DFT results

Ag8GeTe6 (P1, no. 1) by r2SCAN+rVV10 => barycentre of the filled part of the Te 5s band referenced to the valence band edge Ev -11.47 eV, Te 5p electron count per atom (filled states) 4.6, barycentre of the filled part of the Te 5p band referenced to the valence band edge Ev -2.97 eV
BaCl6HgPa (P-31c, no. 163) by r2SCAN+rVV10 => barycentre of the filled part of the Pa 5f band referenced to the valence band edge Ev -1.60 eV, Cl 3p electron count per atom (filled states) 5.4, barycentre of the filled part of the Cl 3p band referenced to the valence band edge Ev -4.11 eV
In3PaSe8Y3 (R-3m, no. 166) by r2SCAN+rVV10 => barycentre of the filled part of the Pa 5f band referenced to the valence band edge Ev -1.01 eV, Se 4p electron count per atom (filled states) 4.6, barycentre of the filled part of the Se 4p band referenced to the valence band edge Ev -3.27 eV
BaLaAuTe3 (Pnma) by r2SCAN+rVV10 => barycentre of the filled part of the Au 5d band referenced to the valence band edge Ev -4.17 eV, Te 5s electron count per atom (filled states) 1.8, barycentre of the filled part of the Te 5s band referenced to the valence band edge Ev -10.62 eV, Te 5p electron count per atom (filled states) 4.8, barycentre of the filled part of the Te 5p band referenced to the valence band edge Ev -2.05 eV
GaInSSe3Zn (P1, no. 1) by r2SCAN+rVV10 => barycentre of the filled part of the Ga 4s band referenced to the valence band edge Ev -7.16 eV, Ga 4p electron count per atom (filled states) 1.7, Se 4p electron count per atom (filled states) 4.6, barycentre of the filled part of the Se 4p band referenced to the valence band edge Ev -2.15 eV, S 3p electron count per atom (filled states) 4.8, barycentre of the filled part of the S 3p band referenced to the valence band edge Ev -2.53 eV
Ba4SnTe5 (I4, no. 79) by r2SCAN+rVV10 => barycentre of the filled part of the Te 5s band referenced to the valence band edge Ev -9.60 eV, Te 5p electron count per atom (filled states) 5.2, barycentre of the filled part of the Te 5p band referenced to the valence band edge Ev -1.17 eV
Sn2Te3 (Pnma, no. 62) by r2SCAN+rVV10 => barycentre of the filled part of the Te 5p band referenced to the valence band edge Ev -3.11 eV
RbAu2PS4 (I222) by r2SCAN+rVV10 => barycentre of the filled part of the S 3p band referenced to the valence band edge Ev -3.48 eV
Ag3S2Tl (Pbcn, no. 60) by r2SCAN => barycentre of the filled part of the S 3p band referenced to the valence band edge Ev -2.82 eV
I4Na2RbTl (P2/m, no. 10) by r2SCAN+rVV10 => barycentre of the filled part of the I 5p band referenced to the valence band edge Ev -1.27 eV
trigonal Bi2Br9Cs3 by r2SCAN+rVV10 => barycentre of the filled part of the Br 4p band referenced to the valence band edge Ev -1.59 eV
LaCuMnSe3 (P21/m) by r2SCAN => barycentre of the filled part of the Mn 3d band referenced to the valence band edge Ev -3.08 eV, Se 4p electron count per atom (filled states) 4.8, barycentre of the filled part of the Se 4p band referenced to the valence band edge Ev -2.92 eV